Simulation summary

rev-vdW-DF2 run on Ac2O2Te5 (space group Cmcm) finished: calculated density = 7.13 g/cc, formation energy with respect to competing phases = 101 meV atom⁻¹, N(E_F) = 0.31 per eV per atom
linear response in r2SCAN run on Ag3GaAl5 (space group P3m1), spin-orbit: if heavy finished: total EPC strength = 0.49
r2SCAN run on RuCrB8 (space group Fdd2) finished: calculated density = 5.14 g/cc, formation energy with respect to competing phases = 69 meV atom⁻¹, atomization energy per atom = 6.09 eV atom⁻¹, N(E_F) = 0.11 per eV per atom
r2SCAN+D4 run on Sb4As2Te3 (space group C2) finished: compression modulus = 34 GPa
r2SCAN run on Ir2MgO4 (space group Fd-3m), (331) surface finished: γ_surf = 1.4 J m-2
HSE06 run on TlF3 (thallium trifluoride) (space group R-3c) finished: theoretical direct band gap = 3.53 eV
r2SCAN+rVV10 run on Na3SnBi2 (space group P4/mmm) finished: compression modulus = 34 GPa
r2SCAN+DMFT at 600 K with a fixed double counting, paramagnetic, with an assumed rate for phonons run on Cr3Al2Ge4 (space group Fdd2), double counting: fixed, bands: r2scan, kelvin: 600 finished: ρ(T = 600 K) calculated within DMFT = 272 μΩ cm
r2SCAN run on Ta3ScO6 (space group R-3), (10-11) surface finished: γ_surf = 0.9 J m-2
r2SCAN run on FeSc (space group Pm-3m) finished: formation energy per atom = 0.1 eV atom⁻¹
r2SCAN+U run on Ag2Zn2Fe(PO4)3 (space group Cc) finished: formation energy per atom = -2.0 eV atom⁻¹
r2SCANh run on Sn2ZnCdGeTe5 (space group R3m) finished: formation energy per atom = -0.3 eV atom⁻¹